Simulation summary

r2SCAN molecular dynamics gives one impact of a neutral 35 eV Ar atom on restructured variant of non-crystalline Si3N4 carrying both NH and F (impinging along the normal, aimed 0.1 Å from the highest Si, with the line 0.69 Å from an F atom 0.6 Å over the top and 0.10 Å from an Si atom 0.8 Å under the top, surface at 0 K) (remark: not checked against measurements; the total energy wasn't well conserved; one trajectory, not a mean; a learned potential made the glass) a final kinetic energy of the scattered Ar atom of 3.49 eV and a fraction of incident energy retained by the reflected Ar of 10.0 %.